First-principles data

r²SCAN run on BaMgCu2 (space group P6_3/mmc) finished: partial DOS of Ba 5d states at E_F per eV and Ba atom = 0.92, partial DOS of Cu 3d states at E_F per eV and Cu atom = 0.065
r2SCAN+U run on Li5CrCl8 (space group Cmmm) finished: average chromium spin moment with its induced spin polarisation included = 3 μB
r2SCAN+rVV10 run on WMoTeSeS2 (space group P3m1) finished: Drude plasma energy ħΩ_p = 0.54 eV, RMS Fermi velocity = 1.89 ×10⁵ m/s, ρ_0 × λ = 357 ×10⁻¹⁶ Ω m², minimum plasma frequency = 0.00 eV, maximum plasma energy ħω_p = 0.66 eV, ρλ product along the best axis = 238 ×10⁻¹⁶ Ω m²
r²SCAN run on Sc8Cu2Ag (space group C2/m) finished: electronic density of states at the Fermi level N(E_F) = 0.66 per eV per atom
r²SCAN run on ordered Hf0.5Ti0.5Sb0.5As0.5 (space group P6_3mc) finished: Sb 5p electron count per atom (filled states) = 3.7, band center ε_5p − E_F of occupied Sb states = -3.17 eV, As 4s electron count per atom (filled states) = 1.5, band center ε_4s − E_F of occupied As states = -12.15 eV, As 4p electron count per atom (filled states) = 3.8, band center ε_4p − E_F of occupied As states = -4.18 eV
r2SCAN+rVV10 run on Ag2PbGeSe4 (space group I222) finished: electric field gradient (EFG) V_zz at silver nuclei = -11.1 ×10²¹ V/m², EFG asymmetry parameter η at the Ag site = 0.95, electric field gradient (EFG) V_zz at lead nuclei = -17.3 ×10²¹ V/m², EFG asymmetry parameter η at the Pb site = 0.11, electric field gradient (EFG) V_zz at germanium nuclei = 0.68 ×10²¹ V/m², EFG asymmetry parameter η at the Ge site = 0.40
r²SCAN run on Y2Cu4InGe3 (space group P-4m2) finished: small-sphere absorption in water over the 400–700 nm range = 15 μm²/μm³, small-sphere absorption in water over the 700–1350 nm range = 7.3 μm²/μm³
r²SCAN run on La3PdAg3 (space group Imm2) finished: ε′(633 nm) = -4.3, imaginary part of the dielectric function at 633 nm = 10
r2SCAN+rVV10 run on Y2SnP (space group R-3m) finished: imaginary part of the dielectric constant due to interband transitions at 0.5 eV = 9.6, imaginary part of the dielectric constant due to interband transitions at 0.75 eV = 25, imaginary part of the dielectric constant due to interband transitions at 1 eV = 28, imaginary part of the dielectric constant due to interband transitions at 1.25 eV = 28, imaginary part of the dielectric constant due to interband transitions at 1.5 eV = 15, imaginary part of the dielectric constant due to interband transitions at 2 eV = 11
r²SCAN run on NiCu5Al2 (space group P4/mmm) finished: ρλ figure of merit along the worst transport axis = 9.01 ×10⁻¹⁶ Ω m²
HSE run on CsNa2P (space group Pmmn) finished: computed E_g = 0.98 eV
r²SCAN run on CaScAs (space group I4/mmm) finished: bare conduction-electron plasma energy E_p = 2.54 eV, minimum unscreened plasma energy over polarizations = 1.12 eV, lowest plasmon energy ħω_pl = 14.46 eV, solar absorptance of an opaque sample = 67 %, T_vis of a 10 nm film = 62 %, hyperbolic window width = 0.17 eV
r²SCAN run on Y4MgZn2Al (space group R-3m) finished: electronic density of states at the Fermi level N(E_F) = 0.85 per eV per atom
r2SCAN shifted to the HSE06 gap run on Ba2ZnGe2OS6 (space group P-421m) finished: static index of refraction (electronic only) = 2.11, high-frequency dielectric constant ε_∞ = 4.45, real part of the complex refractive index at 589 nm = 2.18, Δn(λ → ∞) = 0.082, optical birefringence at 589 nm = 0.091, V_d = 21
r²SCAN run on VCo2Pt3 (space group Cmmm) finished: electric field gradient (EFG) V_zz at vanadium nuclei = -2.15 ×10²¹ V/m², EFG asymmetry parameter η at the V site = 0.51, magnitude of C_Q(V) = 2.71 MHz, max. NQR freq. (V) = 0.565 MHz
r²SCAN run on Ba2Pd3P (space group Pmm2) finished: small-sphere absorption in water over the 400–700 nm range = 20 μm²/μm³, small-sphere absorption in water over the 700–1350 nm range = 6.4 μm²/μm³
r2SCAN+SOC run on C10H22Br2N2 (space group C2/c) finished: spin splitting of the valence band = 0.00 meV, coefficient α of the SOC-induced valence-band spin splitting = 0.00 eV Å, spin-splitting energy ΔE (CB) = 0.00 meV, k-linear conduction-band spin-splitting coefficient = 0.00 eV Å
r²SCAN run on Pd8CuAl2 (space group C2/m) finished: mean atomic volume = 14.4 A^3/atom
r2SCAN+U run on MgV4O10 (space group Pmm2) finished: enthalpy of formation = -2.43 eV atom⁻¹
r²SCAN run on Mo2Pd6Ag (space group P-6m2) finished: small-sphere absorption in water over the 400–700 nm range = 13 μm²/μm³, small-sphere absorption in water over the 700–1350 nm range = 3.9 μm²/μm³
r²SCAN run on TiPd6Al2 (space group C2/m) finished: imaginary part of the dielectric constant due to interband transitions at 3 eV = 13, imaginary part of the dielectric constant due to interband transitions at 5 eV = 6.5
r²SCAN run on Sc2Zn2Ga (space group Cmmm) finished: Ga 4p electron count per atom (filled states) = 2.8, band center ε_4p − E_F of occupied Ga states = -2.44 eV
r²SCAN run on Ba3YPtRuO9 (space group C2/m) finished: Bader partial charge averaged over Ba sites = 1.61 e, Bader partial charge averaged over Y sites = 2.19 e, Bader partial charge averaged over Pt sites = 1.57 e, Bader partial charge averaged over Ru sites = 2.05 e, Bader partial charge averaged over O sites = -1.18 e
r²SCAN run on ScNi6B4 (space group I-42m) finished: electric field gradient (EFG) V_zz at scandium nuclei = 0.85 ×10²¹ V/m², EFG asymmetry parameter η at the Sc site = 0.00, magnitude of C_Q(Sc) = 4.52 MHz, max. NQR freq. (Sc) = 0.970 MHz, electric field gradient (EFG) V_zz at boron nuclei = 0.58 ×10²¹ V/m², EFG asymmetry parameter η at the B site = 0.16